ωB97X-D3(BJ) run on intermediate complex in the ligand exchange TiF4 + AlCl3 → TiClF3 + AlCl2F in the gas phase, S = 0, new bonds formed and old bonds not yet broken finished: d(Ti–F) for the bond broken by the reaction = 2.09 Å, Ti–F Mayer BO (bond cleaved in the reaction) = 0.33, d(Al–Cl) for the bond broken by the reaction = 2.16 Å, Al–Cl Mayer BO (bond cleaved in the reaction) = 0.90, separation of the titanium and chlorine atoms between which the reaction forms a bond = 2.66 Å, Mayer bond order (MBO) of the Ti–Cl bond created during the reaction = 0.43
ωB97M-V//ωB97X-D3(BJ) run on gaseous HfCl(OEt), name: chloro(ethoxo)hafnium (remark: the spin-orbit correction may lower a closed shell slightly too much) finished: ground state multiplicity M = 1
transition-state theory on optB88-vdW//r2SCAN+rVV10 (no better than guessing on published processes) run on Ru(0001), with a full layer of H in fcc hollows versus methylated amorphous SiO2 (a model of SiOCH), with 2.8 Si-CH3 and 1.4 OH per nm², initial uptake of bis(ethylcyclopentadienyl)ruthenium with no inhibitor, precursor pressure of 10 Pa (remark: r2SCAN+rVV10 missed its lab check on sticking probabilities; first steps on ideal surfaces, not a film's selectivity; one patch of a glass that a learned potential made; the limits are for a further step that takes 1 s or no time; the slab may have a lower form; this approach missed its lab check on selectivity; uptake on H-covered Ru may be too high; uptake on SiOCH may be too high) finished: lower limit of log10 of the uptake rate on H-covered Ru over that on SiOCH (150 °C) = 0.9, upper limit of log10 of the uptake rate on H-covered Ru over that on SiOCH (150 °C) = 4.6
rev-vdW-DF2//r2SCAN+rVV10 run on α-cristobalite SiO2(101) surface with 4.9 single silanols/nm², etch step (*O)3SiCl + HF(g) + H2O(g) → (*O)2SiClF + *OH + H2O(g) (HF breaking the Si-O back bond, with H2O as the proton's relay), cell area 1.63 nm² (remark: not checked against measurements; a better way to the gas may need less) finished: desorption energy E_des of the volatile product = 0.47 eV